Computed values

bare monoclinic HfO2(001), surface O atom (bonded to 2 Hf, and to C of the adsorbate; 0.2 Å above the adsorbate-free surface's top heavy atom; one of 2 alike) beside intact adsorbed CoCp(CO)2, coverage 0.95 per nm²
functional: r²SCAN on r²SCAN+rVV10 geometries
remark: the surface is metastable, as it has a lower form; a bond of the surface opens; less sure, as electrons probably drifted into a level that the hole pulls down
q_Bader(O) with the core hole (hole charge included): -0.76 e

ordered Hf0.5Zr0.5O2 (Pc), La at the Hf position paired with Ta at the Hf position, ferroelectric orthorhombic phase with alternating (001) planes of Hf and Zr, q = 0
functional: r2SCAN
Bader atomic charge at a single O site (distance to defect centre: 1.0 Å): -1.23 e
Bader atomic charge at a single O site (distance to defect centre: 2.2 Å): -1.30 e
avg. Bader charge (3 O sites, 2.5 Å from defect center): -1.31 e
Bader atomic charge at a single O site (distance to defect centre: 2.6 Å): -1.33 e
avg. Bader charge (2 O sites, 3.1 Å from defect center): -1.33 e
Bader atomic charge at a single O site (distance to defect centre: 3.2 Å): -1.29 e

hydroxyl-terminated α-Al2O3(0001) at a bridging OH coverage of 15.3 nm⁻², surface O atom (bonded to 2 Al, and to Al of the adsorbate; level with the adsorbate-free surface's top heavy atom) beside the adsorbed product of the step O-AlMeCl* + O3 → O-AlCl(CH2-OOOH)* (earlier: AlMe2Cl monomer binds at O-H and loses Me as CH4), adsorbate coverage of 0.73 per nm²
functional: r²SCAN on r²SCAN+rVV10 geometries
remark: the product may have lower forms
initial-state Bader charge of O (no core hole): -1.65 e
q_Bader(O) with the core hole (hole charge included): -0.93 e

β-Ga2O3, Al at the Ga position paired with Ca at the Ga position, Ga site (6 × O, 1.94–2.07 Å), q = -1
functional: r2SCAN
Bader atomic charge at a single O site (distance to defect centre: 3.2 Å): -1.39 e
Bader atomic charge at a single O site (distance to defect centre: 3.3 Å): -1.38 e
avg. Bader charge (2 O sites, 3.6 Å from defect center): -1.33 e
Bader atomic charge at a single Ga site (distance to defect centre: 4.1 Å): 2.00 e
Bader atomic charge at a single Ga site (distance to defect centre: 4.5 Å): 1.99 e
Bader atomic charge at a single Ga site (distance to defect centre: 4.6 Å): 2.00 e

monoclinic ZrO2 (P21/c), Mg at the Zr position paired with Ti at the Zr position, q = -2
functional: r2SCAN
Bader atomic charge at a single O site (distance to defect centre: 3.0 Å): -1.33 e
Bader atomic charge at a single O site (distance to defect centre: 3.2 Å): -1.34 e
Bader atomic charge at a single O site (distance to defect centre: 3.6 Å): -1.33 e
Bader atomic charge at a single O site (distance to defect centre: 3.9 Å): -1.35 e
avg. Bader charge (2 O sites, 4.1 Å from defect center): -1.36 e
Bader atomic charge at a single Zr site (distance to defect centre: 4.3 Å): 2.65 e

hexagonal La2O3 (P-3m1), F at the O position paired with Ge at the La position, charge +2, on the O site with 6 La at 2.73 Å, atom: O with 1 Ge at 1.78 Å and 3 La at 2.59 to 2.87 Å, 1.8 Å from the defect
functional: r2SCAN
ground-state partial charge on oxygen from Bader analysis: -1.34 e
change in O Bader charge relative to the perfect crystal: 0.03 e

α-cristobalite SiO2(101) surface with 4.9 single silanol groups per nm², O atom (in C9H21O3Ti; bonded to C and Ti; one of 3 alike) of the adsorbed product of the step O-SiMe3* + Ti(OiPr)4 → O-Ti(OiPr)3* + SiMe3(OiPr) (earlier: SiMe3(NMe2) binds at O-H and loses NMe2 as HNMe2), adsorbate coverage of 0.61 per nm²
functional: r²SCAN on r²SCAN+rVV10 geometries
remark: the product may have lower forms
initial-state Bader charge of O (no core hole): -1.12 e
q_Bader(O) with the core hole (hole charge included): -0.68 e
adsorbate's uptake of Bader electrons in response to core ionisation (overstates the charge transfer): 0.15
range of initial-state O 1s core-level shifts among like atoms (max − min): 0.13 eV

hydroxylated (001) surface of anatase TiO2 with 4.7 terminal OH groups per nm², surface O atom (bonded to Ti, and to Ti of the adsorbate; accepting an H bond from O; 0.1 Å above the adsorbate-free surface's top heavy atom) beside the adsorbed product of the step O-H* + Ti(NEtMe)4 → O-Ti(NEtMe)3* + HNEtMe, adsorbate coverage of 0.78 per nm²
functional: r²SCAN on r²SCAN+rVV10 geometries
remark: the real surface's full reconstruction is left out; the product may have lower forms
initial-state Bader charge of O (no core hole): -1.17 e
q_Bader(O) with the core hole (hole charge included): -0.74 e